{"formula": "fluorinated monoclinic HfO2(-111), with 18.3 F per nm²", "case": "surface F atom (bonded to Hf, and to Ti of the adsorbate; level with the adsorbate-free surface's top heavy atom; one of 2 alike) beside intact adsorbed TiCl4, coverage 0.76 per nm²", "xc": "r²SCAN on r²SCAN+rVV10 geometries", "remark": "the surface is metastable, as it has a lower form; partly dissociated, with a bond stretched by over 18%; a bond of the surface opens", "initial-state Bader charge of F (no core hole) [e]": -0.72, "F Bader charge (core-hole state, incl. hole charge) [e]": -0.01, "range of initial-state F 1s core-level shifts among like atoms (max − min) [eV]": 0.17}